Calculated properties

Calculations on Sr on Ag's site in AgCu2NbSe4 (P-42m) with r2SCAN+rVV10 with HSE06 band edges yield an emission width at 300 K (hole capture at charge 0) of 0.19 eV.
Calculations on a vacancy on the Si sublattice (VSi) in Ac3Si2S8I (C2/c, no. 15) with r2SCAN+rVV10 with HSE06 band edges (remark: further charges may be stable) yield a zero phonon line (hole capture at charge -1) of 2.10 eV and a relaxation energy (hole capture at charge -1) of 1.58 eV.
Calculations on Li at the Mg position (LiMg) in Mg2Sn2As3P (C2, no. 5) with HSE06 yield a transition level above valence band (0/-1) of 0.04 eV and a transition level below conduction band (0/-1) of 1.44 eV.
Calculations on a vacancy on the I sublattice (VI) in α-zirconium diiodide (on the 2e position, fractional coordinates 0.1, 0.25, 0.11) with DD-RSH-CAM yield a transition level above valence band (+1/0) of 0.08 eV and a transition level below conduction band (+1/0) of 0.51 eV.
Calculations on AgMg2GaS4(110) surface (I-42m, no. 121) (S-terminated, with 2 Mg beneath and, on the other side, AgGaS2-terminated, with S beneath) with r²SCAN yield a mean surface energy of 0.59 J/m², a filled surface states above valence top of 0.19 eV and a mean tensile surface stress averaged over directions of 0.2 N/m.
Calculations on O vacancy in BaSc2Si3O10 (P21/m) (site 4f at 0.46 0.14 0.17) with r2SCAN with HSE06 band edges (remark: further charges may be stable) yield a transition level above valence band (+2/0) of 3.71 eV and a transition level below conduction band (+2/0) of 3.13 eV.
With HSE06, we obtain for a N-on-Zn antisite defect (NZn) in wurtzite-derived Zn3WN4 (4b site (0.25, 0.33, 0.5)) a transition level above valence band (0/-1) of 1.51 eV, a transition level below conduction band (0/-1) of 2.34 eV, a transition level above valence band (-1/-2) of 2.32 eV, a transition level below conduction band (-1/-2) of 1.53 eV, a transition level above valence band (-2/-3) of 3.22 eV and a transition level below conduction band (-2/-3) of 0.63 eV.
Calculations on interstitial H (H_i) in hexagonal diamond silicon (P63/mmc, no. 194) (in the growth environment that most promotes this defect) with r2SCAN with HSE06 band edges yield a formation energy with Fermi level in mid gap of 2.26 eV.